Task: estimate the PET-OMat-S (machine-learned potential) result for Cr₄Mo₃WN₈ (P3̄m1) (remark: doubtful: the cell and its end members may not have kept one structure).
Answer: excess enthalpy over a mechanical mixture of P3̄m1 CrMoN₂ and P3̄m1 CrWN₂ -1.209 meV per atom

Task: estimate the GGA-PBE result for Cr₄MoW₃N₈ (P3̄m1) (remark: doubtful: the cell and its end members may not have kept one structure).
Answer: excess enthalpy over a mechanical mixture of P3̄m1 CrMoN₂ and P3̄m1 CrWN₂ -1.917 meV per atom